compound & space group & case & functional & remark & result \\
\hline
wurtzite AlN & P63mc & Pd on Al's site, net spin 2 μB at charge -1 and 1 μB at charge -2 & DD-r2SCAN & such values missed their lab check & E_rel (q = -1, from the q = -2 geometry) 0.68 eV; Huang–Rhys factor S for relaxation in charge state -1 from the geometry of charge state -2 13; effective phonon energy at charge -1, -1/-2 configuration coordinate 45 meV; E_rel (q = -2, from the q = -1 geometry) 0.66 eV; Huang–Rhys factor S for relaxation in charge state -2 from the geometry of charge state -1 13; effective phonon energy at charge -2, -1/-2 configuration coordinate 41 meV \\
the reaction ScCp3* → ScCp2* + (Cp)* on Al/Sc-terminated Al3Sc(111) precovered with 2.5 CH3CH(CH2)CH3 per nm² & - & 2.03 nm² cell & harmonic transition-state theory on rev-vdW-DF2 & this method missed its lab check on clean surfaces' barriers; the barrier may be too high, as the path starts above the reactants' lowest state; only an estimate, as no saddle converged; may be too fast, as any rise to the separated fragments isn't counted & log10(k1/s⁻¹), forward step, T = 200 °C 5.4; log10(k1/s⁻¹), forward step, T = 300 °C 6.6; log10(k1/s⁻¹), forward step, T = 400 °C 7.5 \\
amorphous In-Ga oxide (In:Ga = 2:1) & - & O atom (neighbours Ga at 1.90 Å (which has 5 O), Ga at 1.99 Å (4 O), In at 2.13 Å (6 O), In at 2.43 Å (6 O); 2.79 Å from the defect) at an O vacancy (charge +2; the missing O was bonded to 1 In and 2 Ga; nearest metals Ga at 2.3 Å, Ga at 2.4 Å, In at 2.4 Å, Ga at 3.1 Å and Ga at 3.1 Å) & LAK with a full core hole on r2SCAN geometries & such values missed their lab check; a learned potential made the glass; the structure isn't a minimum in HSE06; includes a lasting rearrangement of the glass & shift in the O K-edge absorption threshold with respect to the same atom without the defect -0.53 eV; O K-edge XAS centroid shift vs. the same atom in the defect-free structure 0.08 eV \\
vacuum-separated ZrO2 (111) slab containing 3 cation planes and constructed from the nonpolar orthorhombic structure (space group Pbcn) & - & hkl relative to a 5.0 Å × 5.6 Å × 5.2 Å cell, unpassivated & PBEsol on r2SCAN+rVV10 geometries & not checked against measurements; the Pbcn crystal isn't quite a minimum; it may have no barrier to the lower form; only metastable & surface energy σ (mean of both faces) 1.36 J/m2; energy with respect to the bulk monoclinic (P21/c) phase 842.2 meV per cation; absolute vacuum-level difference between the two surfaces 0.41 eV \\
Mo(CH2CHCHCH2)3 adsorbed on Mo(110) precovered with 11.4 O per nm² & - & 1.75 nm² cell & optB88-vdW//rev-vdW-DF2 & the same calculation in rev-vdW-DF2 missed its lab check on clean surfaces; an adsorbed state may be short-lived; the layer has a lower arrangement that the search missed; it binds differently on the clean surface & change in adsorption energy relative to the clean surface (positive = weaker binding) 4.02 eV \\
reaction (CH3)2NNH2* → N(CH3)2* + NH2* on Rh(111) precovered with 1.9 (EtCp) per nm² & - & surface cell area 1.57 nm² & rev-vdW-DF2 & this method missed its lab check on clean surfaces' barriers; any barrier to entering the layer is left out & ETS relative to the gas-phase reactant -0.88 eV \\
Mn-substituted Σ5 (210)[001] STGB (Ni site) of CsCl-type NiAl & - & 2.73 at/nm² of solute & r2SCAN + Landauer transport & this method missed its lab check on pure metals' clean boundaries; what a magnetic solute adds depends strongly on the functional; may not be converged & added area-specific resistance vs. the undoped boundary 0.315 fΩ m²; resistance–area product (RA) 1.13 fΩ m²; ⟨R⟩, average electron reflection probability 53.5 %; G/A (Landauer) 0.4727 ×10¹⁵ S/m² \\
gas-phase dissociative electron attachment e⁻ + AlMe2(acac) → AlMe(acac)⁻ + CH3 & - & acac: acetylacetonato & CCSD(T)//ωB97X-D3(BJ) & not checked against measurements; a ground state's spin is unsure & thermodynamic threshold (T = 0 K) 2.90 eV \\
interstitial H in a non-crystalline In-Ga-Zn mixed oxide (In:Ga:Zn = 3:2:1 by moles of metal) & - & 174-atom supercell, sample 5 & HISS + transition-state theory with r2SCAN prefactors & a learned potential made the glass; the activation energy is too high, to judge by measurements & log₁₀(D / cm² s⁻¹) in charge state +1 at 100 °C -15.4; log₁₀(D / cm² s⁻¹) in charge state +1 at 200 °C -12.5 \\
amorphous In-Zn oxide (In:Zn = 1:1) & - & Zn atom (bonded to 5 O; 3.96 Å from the defect) at an O vacancy with one H 2.3 Å away (charge -1; as H on metal; the missing O was bonded to 1 In and 3 Zn; the metals nearest to the vacant site are In at 1.5 Å, Zn at 1.7 Å, Zn at 1.9 Å, Zn at 2.4 Å and Zn at 3.4 Å) & DFT (r2SCAN) & such values missed their lab check; a learned potential made the glass; it may ionize in a larger cell; metals trap two of the electrons, and in HSE06 such forms are almost never as stable as charge +1; the sign means little, as η is near 1 & ⁶⁷Zn C_Q -20.0 MHz; EFG tensor asymmetry 0.93 \\
Si0.5Ge0.5(100) with coadsorbed OH (on every dimer Si) and H (on every dimer Ge) in an alternating-side pattern along the row & - & etch step (*GeH)(*Si)2Si(OH) + HF(g) + HF(g) → (*GeH)(*Si)2SiF + HF(g) + H2O(g) (HF replacing OH, with a second HF as the proton's relay), scission of the 1.66 Å bond at the Si center initially coordinated by one O (1.66 Å), two Si (2.35, 2.36 Å) and one Ge (2.47 Å), 1.22 nm² cell & r2SCAN+rVV10 & one random arrangement of the alloy & lower bound for the imaginary wavenumber at the transition state 224 cm-1 \\
SiO2 on the polar planes of SiC (4H polytype) & - & Si atom (bonded to 4 C at 1.73 to 1.95 Å; 2.8 Å from the defect's centre; 3.7 Å into the 4H-SiC from the interface at the Si face (0001) of 4H-SiC) at a Si vacancy (charge +2; 5.8 Å into the 4H-SiC from the interface at the Si face (0001) of 4H-SiC) in a stack & PBEsol ΔSCF on HSE06 geometries & atoms' shifts narrowly missed their lab check; one small model of the interface; atoms move off their sites; the frozen core made Si's shifts 12% too large in test molecules & Si 2p BE shift (reference: mean peak position inside defect-free 4H-SiC) 0.29 eV; Si 2p initial-state shift with respect to the average binding energy in the interior of the 4H-SiC without the defect 0.37 eV; core-hole relaxation contribution to the Si 2p chemical shift vs. the defect-free 4H-SiC interior average -0.08 eV \\
4H-SiC & - & Be-S pair (Be(Si)–S(C)), 4H polytype, charge +1, spin 1/2, on the hexagonal site of Si and the quasi-cubic site of C, about C1 symmetry, nucleus: Si with 4 C at 1.87 to 1.90 Å, 1.87 Å from the atom with the most spin & DD-PBE0 on HSE06 geometries & the isotropic part lacks core polarization & isotropic hyperfine interaction with the ²⁹Si nucleus 22.5 MHz; axial component b of the ²⁹Si hyperfine tensor (A∥ = a + 2b) -1.48 MHz \\
gas-phase reaction Mo(MeCp)(CO)(NO) + Si(NH2)(OSiH3)3 → MoH(NHSi(OSiH3)3)(MeCp)(CO)(NO) & - & second reactant: a molecular model of an amino group on oxide; surface modeled: silicon oxynitride & ωB97X-D3(BJ) & the path may end in a higher isomer of the product & change in entropy from reactants to products at 298 K and 1 bar -223.5 J/(mol K); reaction zero-point energy change ΔE_ZPE -0.7 kJ mol⁻¹ \\
hafnon (HfSiO4) & - & N-Si pair (N(O)–Si(Hf)), most favourable atomic arrangement for each defect charge & DD-r2SCAN & not checked against measurements & relaxation volume of the defect with charge +1, electron chemical potential at the VBM -9.6 Å3; defect relaxation volume in charge state +1 at EF = E_CBM -5.7 Å3; dE_f/dε_∥ ((001) biaxial strain, tension positive, charge state +1, EF = E_VBM) 359 meV/%; minimum ∂E_form/∂ε over orientations, uniaxial tension along [100] with lateral relaxation, charge state +1, Fermi level at Ev 147 meV/%; formation energy change per unit tensile strain under [100] uniaxial stress, highest value over orientations, q = +1, EF at the valence band maximum 192 meV/% \\
hydroxylated monoclinic HfO2(001), with 7.6 bridging OH per nm², then modified (OH replaced by F: 5.7 per nm²) & - & recoil ejection of Hf from the surface, kick along the outward normal to the Hf atom, which has 4 Hf-O and 2 Hf-F bonds to the surface and lies 1.16 Å below the highest atom, 1.06 nm² cell at 0 K, one trajectory after a recoil of 21.52 eV, the departing fragment being the kicked atoms with any ligands that hung on them, less any that have broken away & r2SCAN molecular dynamics & may be off, as the trajectory didn't conserve energy well & sum of the atomic-sphere magnetic moments of the departing fragment at 110.8 fs 0.00 μ_B; sum of the atomic-sphere magnetic moments of the departing fragment at 136.04 fs 0.00 μ_B; sum of the atomic-sphere magnetic moments of the departing fragment at 166 fs 0.00 μ_B; sum of the atomic-sphere magnetic moments of the departing fragment at 191.5 fs 0.00 μ_B; sum of the atomic-sphere magnetic moments of the departing fragment at 221.5 fs 0.00 μ_B; sum of the atomic-sphere magnetic moments of the departing fragment at 253 fs 0.00 μ_B \\
thermal ALD of Ir on Ir(211) using Ir(acac)3 and H2O & - & doses: 10 Pa for 2 s then 100 Pa for 10 s, with 5 s purges, acac: acetylacetonate & a mean-field microkinetic model on optB88-vdW//rev-vdW-DF2 (worse than guessing on published processes) & this model missed its lab check; every site acts as a step edge in the model; the model has no sink for the precursor's carbon, so any that stays limits growth; self-limited growth & net Ir deposition per ALD cycle at 300 °C 1.1 atoms/nm²; net Ir deposition per ALD cycle at 400 °C 1.2 atoms/nm² \\
bare (100) face of MgO & - & Sn atom (bonded to 4 N, and to O of the surface) of intact adsorbed Sn(NMe2)4, θ = 0.71 nm⁻² & r2SCAN ΔSCF on r2SCAN+rVV10 geometries & its lab check passed, but had no case like this; its calibration, in a metal, may not carry over & Sn 3d5/2 binding energy (referenced to the vacuum level of the adsorbate-free surface, calibrated to one measured line) 490.97 eV \\
dissociation of adsorbed dihydrido(cyclopentadienyl)aluminium into adsorbed AlH2 and adsorbed cyclopentadienyl on the (110) surface of Al/Ru-terminated RuAl & - & - & harmonic transition-state theory on r2SCAN+rVV10//rev-vdW-DF2 & the same calculation in rev-vdW-DF2 missed its lab check on barriers; an adsorbate's ring lies on the surface, and has nearly left its metal; only an estimate, as no saddle converged; the slab's lower magnetic state isn't used; further bonds break past the saddle & log10(k1/s⁻¹), forward step, T = 200 °C 5.9; log10(k1/s⁻¹), forward step, T = 300 °C 7.4; log10(k1/s⁻¹), forward step, T = 400 °C 8.5 \\
reaction Cu(dmap)2* → Cu(dmap)* + dmap* on Al-terminated θ-CuAl2(001) precovered with 21.9 Cu per nm² & - & 1.83 nm² cell, dmap: 1-dimethylamino-2-propoxide & RPBE//rev-vdW-DF2 & the surface itself rearranges; a bond is so stretched that an adsorbate may be little more than its pieces; the layer has a lower arrangement that the search missed; the saddle has no imaginary mode on a rigid slab; the layer rearranges into a lower form than its reference; the layer is metastable & activation barrier relative to the adsorbed reactant 0.25 eV \\
β-ZrF4(-111) & - & reaction ZrI* + F* + HI(g) → ZrI2* + HF(g) at a top Zr atom (originally bonded to 6 F), 1.80 nm² cell & HSE06-D3(BJ)//r2SCAN+rVV10 & not checked against measurements & ligand-uptake reaction energy 0.54 eV \\
near-interface H interstitial at coherently strained Al0.25Ga0.75As on GaAs(001) & - & 7.0 Å into the GaAs from interface 2, bonded to 1 As + 1 Ga at charge +1, bonded to 1 Ga at charge -1, Fermi level at the VBM of GaAs, against H2 molecules & hybrid DFT (HSE06) & one site in one model; its depth differs with its charge; not checked against measurements & ΔHf (q = -1) 2.42 eV \\
an extra Rh atom in amorphous Nb2O5 & - & mean over cells' lowest sites & r2SCAN+rVV10 on r2SCAN geometries & not checked against measurements; a learned potential made the glass & (3+/1+) CTL above the VBM 2.02 eV; (1+/1-) CTL above the VBM 2.72 eV \\
gas-phase ligand exchange Rh(Me-amd)(CO)2 + Al(CH3)3 → Rh(CH3)(CO)2 + Al(Me-amd)(CH3)2 & - & Me-amd: N,N'-dimethylacetamidinate & transition-state theory with Eckart tunneling on ωB97M-V//ωB97X-D3(BJ) & not checked against measurements; one step's saddle wasn't found in DFT; overstated, as the saddle lies below the reactants; the pair may be trapped as a complex & log10 rate constant (cm3 molecule-1 s-1, 100 °C, high-P limit) -9.6; log10 rate constant (cm3 molecule-1 s-1, 200 °C, high-P limit) -10.5; log10 rate constant (cm3 molecule-1 s-1, 300 °C, high-P limit) -11.3; log10 rate constant (cm3 molecule-1 s-1, 400 °C, high-P limit) -11.9 \\